Computed values

Compound; Space group; Case; Functional; Remark; Result
CaSc₂Pt₃; P4/mmm; Y-for-Ca substitution (Y_Ca), 1 in 4; HSE06; -; near-Fermi-level density of states (DOS, window half-width ≈ 0.4 eV) 0.443 states/eV per atom
Ba₂YPd₃Sb₄; C222; Ag-for-Pd substitution (Ag_Pd) (4-fold site), 1 in 9; HISS; -; near-Fermi-level density of states (DOS, window half-width ≈ 0.4 eV) 0.220 states/eV per atom
MgIrZn₂; I-4m2; Cd-for-Mg substitution (Cd_Mg), 1 in 9; PBEsol; -; near-Fermi-level density of states (DOS, window half-width ≈ 0.4 eV) 0.361 states/eV per atom
HfTi₂In; P4/mmm; Zn-for-In substitution (Zn_In), 1 in 8; OFR2; -; near-Fermi-level density of states (DOS, window half-width ≈ 0.4 eV) 1.167 states/eV per atom
Zr₂NbPt₉; P4/mmm; Cu-for-Pt substitution (Cu_Pt) (site 2 of 4), 1 in 18; HSE06; doubtful: the average over energy may be far from the value at the Fermi level itself, and can even change the other way; near-Fermi-level density of states (DOS, window half-width ≈ 0.4 eV) 0.583 states/eV per atom
RuPtNi2Si8; P-1; Co substituting for Ni, 1 in 6; r2SCAN; -; near-Fermi-level density of states (DOS, window half-width ≈ 0.4 eV) 0.224 states/eV per atom
Mg2Sc3Pd3; P63/mcm; neutral Sc vacancy, 32-atom cell; PBEsol; -; near-Fermi-level density of states (DOS, window half-width ≈ 0.4 eV) 0.755 states/eV per atom
cobalt monogermanide; R-3m; -; r2SCAN; -; "near-Fermi-level density of states (DOS, window half-width ≈ 0.4 eV) 0.316 states/eV per atom; spin polarization near the Fermi level 10.69 %; largest on-site spin moment 0.980 Bohr magnetons"